[GGA-PBEsol] CsTl2CuTiTe4 [#19]: net spin moment = 0.00 μB per atom
[r²SCAN] Cu2Zn3Se5 [R3m]: bulk modulus B_0 = 69 GPa
[r²SCAN+rVV10] B7O6N3 [#8]: bulk modulus B_0 = 90 GPa
[GGA-PBEsol] ZrNiGe half-Heusler: formation energy = -0.85 eV atom⁻¹
[DD-r²SCANH with spin-orbit coupling] GaO [#84]: lowest direct band-to-band transition energy minus band gap in DD-r2SCANH = 0.36 eV
[r²SCAN] Rb2Si2O5 [#137]: formation energy = -2.69 eV atom⁻¹ [expt.: Rb2Si2O5 (phase not stated): formation enthalpy -564.7 kcal/mol, or -2.721 eV/atom (single crystal, 298 K)]
[r²SCAN] La8BiSe7 [#225]: atomic volume = 29.5 Å^3/atom
[Boltzmann equation in r²SCAN+rVV10] Ga2Te3 [#9]: proportion of κ_L due to wave-like phonon tunnelling at room temperature (Boltzmann equation, r2SCAN) = 1.86 %, anisotropy factor κ_lat(max)/κ_lat(min) at room temperature from the BTE with the r2SCAN meta-GGA = 1.44, worst-direction phonon thermal conductivity k_ph at room temperature (Boltzmann transport, r2SCAN) = 2.60 W m⁻¹ K⁻¹, mean fractional phonon linewidth at room temperature from r²SCAN Boltzmann transport calculations = 1.07 %, directionally averaged lattice thermal conductivity κ_L at room temperature from the r2SCAN phonon BTE = 3.24 W m⁻¹ K⁻¹ [expt.: Ga2Te3 (sphalerite, F-43m): thermal conductivity 1.4 W/(m K) (approximate)]
[r²SCAN] Bi6ThO12 [#1], (0 1 -2)-oriented surface (remark: may be polar): surface energy = 0.68 J m⁻²
[r²SCAN] MgZr3N4 [#139], (1 0 0)-oriented surface: surface energy = 1.54 J m⁻²
[r²SCAN] Ta3B8 [#191]: bulk modulus B_0 = 275 GPa
[HSE06] CuZnGePN4 [I-4]: minimum vertical separation between the two lowest conduction bands near the CBM (HSE06, up to 5 eV) = 0.56 eV
[r²SCAN] Cu2BeSiO4 [#7]: atomic volume = 9.7 Å^3/atom
[r²SCAN] Sc3O2N [P-3m1]: mass density = 4.50 g/cm³, energy above the lowest-energy combination of other phases = 37 meV atom⁻¹, E_coh = 6.64 eV atom⁻¹, DOS at the Fermi level = 0.32 per eV per atom
[r²SCAN] KNa2Pb3Mg3In3Se12 [#10]: shear modulus of elasticity = 28 GPa, Young's modulus of elasticity = 72 GPa
[r²SCAN+rVV10] Hf7SiO16 [#1]: bulk modulus B_0 = 190 GPa
[r²SCAN] BaSrBiZnO6 [#216] (remark: the magnetic order is undecided): net spin moment = 0.06 μB per atom
[r²SCAN] TiV2Cu [#129]: shear modulus of elasticity = 48 GPa, Young's modulus of elasticity = 128 GPa
[r²SCAN+rVV10] SiP4SeCl2 [#2]: atomic volume = 24.7 Å^3/atom
[r²SCAN] SiP4 [#166]: current spin polarization P (majority minus minority) = 0.00 %, minimum plasma energy ħω_p over all directions = 8.74 eV, ħω_p (largest principal component) = 9.07 eV, ρ × λ = 7.9 10⁻¹⁶ Ω m², (ρλ)_min (best transport axis) = 7.5 10⁻¹⁶ Ω m², ρλ figure of merit along the least favorable axis = 8.1 10⁻¹⁶ Ω m²
[Boltzmann equation in PET-MAD, on a structure that the potential relaxed and DFT didn't] AuSbS2 [#15], temperature: 300: mean LTC at room temperature (phonon Boltzmann equation, machine-learned force field) = 0.46 W m⁻¹ K⁻¹, MLIP-BTE lattice thermal conductivity κ_L in the best-conducting direction at room temperature = 0.71 W m⁻¹ K⁻¹, lattice thermal conductivity along the least conductive direction at room temperature (BTE, machine-learned potential) = 0.33 W m⁻¹ K⁻¹, κ_ph anisotropy ratio (max/min, 300 K, MLFF + BTE) = 2.13, directionally averaged lattice thermal conductivity κ_L of the isotopically pure crystal at room temperature from the phonon BTE with an ML potential = 0.46 W m⁻¹ K⁻¹, MLIP-BTE average phonon linewidth normalized by frequency at room temperature = 3.40 %
[HSE06] BeCr2S4 [Fd-3m]: calculated E_g = 2.17 eV
[HSE06] Cu2WTe4 [#121]: calculated minimum vertical gap between the valence and conduction bands = 1.38 eV
[r²SCAN] Ba5SnBr4 [I4/m]: current spin polarization P (majority minus minority) = 0.00 %, minimum plasma energy ħω_p over all directions = 2.69 eV, ħω_p (largest principal component) = 3.20 eV, ρ × λ = 32.3 10⁻¹⁶ Ω m², (ρλ)_min (best transport axis) = 26.6 10⁻¹⁶ Ω m², ρλ figure of merit along the least favorable axis = 36.2 10⁻¹⁶ Ω m²
[r²SCAN] Mg2ZnO3 [#164], temperature: 300, grain: 20: phonon thermal conductivity κ_ph in the direction where it is highest, from the Boltzmann equation with r2SCAN at room temperature = 14.05 W m⁻¹ K⁻¹, directionally averaged lattice thermal conductivity κ_l at room temperature for a monoisotopic composition (Peierls–Boltzmann equation, r2SCAN) = 12.75 W m⁻¹ K⁻¹, proportion of heat-carrying phonon scattering due to four-phonon interactions in an r2SCAN BTE calculation at room temperature = 9.9 %, phonon mean free path at 50% cumulative lattice thermal conductivity at room temperature (BTE, r2SCAN) = 12.4 nm, r2SCAN phonon thermal conductivity in the a direction at room temperature from Boltzmann transport theory = 14.05 W m⁻¹ K⁻¹, r2SCAN lattice thermal conductivity κ_L in the b direction at room temperature from the phonon Boltzmann equation = 14.05 W m⁻¹ K⁻¹
[r²SCAN+D4] SiB2C4SOClF27 [#1], (0 0 1)-oriented surface: surface energy = 0.07 J m⁻²
[r²SCAN] Pd5CdS [#123]: photon-energy span of the hyperbolic band = 0.00 eV, CIELAB chroma = 2, lightness L* = 81, a* (+ red, − green) = 2, CIE b* = 2, lowest plasma energy ħω_p over all polarisations = 3.08 eV
[r²SCAN] BeSb2 [#92], (1 0 4)-oriented surface: surface energy = 0.63 J m⁻²
[DD-RSH-CAM] Al2Ti3Si2O13 [#157]: calculated E_g = 5.48 eV
[r²SCAN+rVV10] Zn2TeSe [#115]: atomic volume = 25.2 Å^3/atom
[r²SCAN] CsLiGa2S2Cl4 [#144], (10-10)-oriented surface: surface energy = 0.20 J m⁻²
[GGA-PBEsol] BiGaO3 [#161]: minimum principal piezoelectric strain coefficient for a field along the polar axis = 3.9 pC/N, maximum thickness-shear electromechanical coupling coefficient k² = 46.2 %, maximum effective transverse piezoelectric coefficient e31,f = 4.92 C m⁻², maximum piezoelectric energy-harvesting FOM (e31,f)²/(ε_0ε_r) = 40.3 GPa